DFT results

formula; symmetry; theory; calculated band gap [eV]
ordered InP0.4As0.4Sb0.2; I-4m2; HSE06 hybrid DFT; 0.5